Simulation summary

crystal & space group & case & functional & remark & ⁹¹Zr anisotropic hyperfine coupling constant b (A∥ = a + 2b) [MHz] \\
\hline
monoclinic ZrO2 & P21/c & vacancy of O, charge -1, spin 1/2, on the O site with 4 Zr at a mean 2.21 Å, about C1 symmetry, nucleus: Zr with 6 O at 2.03 to 2.32 Å, 3.31 Å from the atom with the most spin & PBEsol on HSE06 geometries & hardly checked against measurements for such a metal; the orbital term is left out, and may be large; the isotropic part lacks core polarization & 3.18 \\